DFT results

We ran r2SCAN on LaCo2Al9 (P6/mmm) and found that its shear modulus is 60 GPa and its Young's modulus is 149 GPa.